Calculated properties

We ran r2SCAN on alpha-LiMgP and found that its formation enthalpy is -0.90 eV/atom.